| crystal | method | remark | distance to the nearest Ru atom (at the step's foot) [Å] | Bader charge (at the step's foot) [e] | magnitude of its Hirshfeld spin moment (at the step's foot) [μB] |
|---|---|---|---|---|---|
| single Ru adatom at an Ta-decorated B step of Ru(0001) (triangular microfacet, Ta in every third edge site) | PBEsol | the added element's arrangement is assumed | 2.46 | -0.26 | 0.00 |